{"compound": "TaAu6Ni2", "space_group": "C2/m", "method": "MACE-MPA-0 (machine-learned potential)", "cell volume per atom [Å³/atom]": 16.4}
{"compound": "InAl4PSb4", "space_group": "I-4", "method": "M05", "calculated lowest direct bandgap [eV]": 2.594}
{"compound": "ScSbSe3", "system": "sheet, +0.8% biaxial strain in its plane", "method": "r²SCAN", "remark": "without LO-TO splitting", "highest phonon wavenumber at q = 0 (without LO–TO splitting) [cm⁻¹]": 274}
{"compound": "C15 UAl2", "system": "+3% [001] uniaxial strain, lateral dimensions fixed", "lab value": "unstrained UAl2 (Fd-3m): band gap = 0 eV (a metal, no gap)", "method": "TM", "calculated Eg [eV]": 0.00}
{"compound": "La2MnFeO6", "space_group": "R-3", "method": "PBEsol", "reflectance at 589 nm [%]": 25.25, "n at 589 nm": 1.771, "extinction coefficient κ (λ = 589 nm)": 1.341, "n at 193 nm": 2.120, "extinction coefficient κ (λ = 193 nm)": 1.145}
{"compound": "Sr2CuAuO4", "space_group": "C2/m", "method": "SevenNet-l3i5 (machine-learned potential)", "formation energy from the elements [eV/atom]": -1.58}
{"compound": "Mo3Au2", "space_group": "I4/mmm", "system": "constrained to the Nb3Au2 lattice", "method": "MS-B86bl", "density of states N(E) averaged over approximately EF ± 0.2 eV [states/eV per atom]": 0.687}
{"compound": "NiSbO4", "space_group": "I4_1md", "method": "HSE06", "net spin moment [μB/atom]": 0.17}
{"compound": "GdGaO3", "space_group": "Pm-3m", "method": "r²SCAN", "optical transition energy (median) [eV]": 8.403, "Voigt-Reuss-Hill Poisson ratio ν_VRH": 0.265, "polycrystalline longitudinal sound velocity [km/s]": 6.672, "shear sound speed (polycrystalline) [km/s]": 3.773, "Debye temperature ΘD from the average sound velocity [K]": 559.5}
{"compound": "Cd2Zn4S2TeSe3", "space_group": "Cm", "system": "uniaxial strain ε = +1% along [001]", "method": "HSE06", "longest Se bond length in the first coordination shell [angstrom]": 2.687, "mean transverse normal strain [%]": -0.303}
{"compound": "Ta2Ni2AlIn", "space_group": "P-4m2", "method": "LDA", "cell volume per atom [Å³/atom]": 16.0}
{"compound": "Ga2CS", "space_group": "I-42d", "system": "constrained to the Al2CS lattice", "method": "r²SCAN", "hole effective mass (harmonic mean over directions) [m_0]": 0.351, "G_VRH [GPa]": 74.67, "E_Hill [GPa]": 189.8, "C44 [GPa]": 103.2, "shear sound speed (polycrystalline) [km/s]": 3.856}
{"compound": "VW3Se7Te", "space_group": "P3m1", "method": "rVV10", "density of states N(E) averaged over approximately EF ± 0.4 eV [states/eV per atom]": 0.182, "spin polarisation near the Fermi level [%]": -14.71, "G_VRH [GPa]": 29.32, "E_Hill [GPa]": 73.07, "C11 [GPa]": 153.7, "C12 [GPa]": 38.60}
{"compound": "RbLiCuAs", "space_group": "P2_1/m", "system": "(001)-plane biaxial strain: +1%", "method": "DSH", "calculated lowest direct bandgap [eV]": 2.149}
{"compound": "Cu6S3Se2Te", "space_group": "R3m", "method": "PBEsol", "cell volume per atom [Å³/atom]": 18.9}
{"compound": "Nb2MoVS8", "space_group": "Pmm2", "method": "PBEsol+DMFT", "calculated Eg [eV]": 0.00}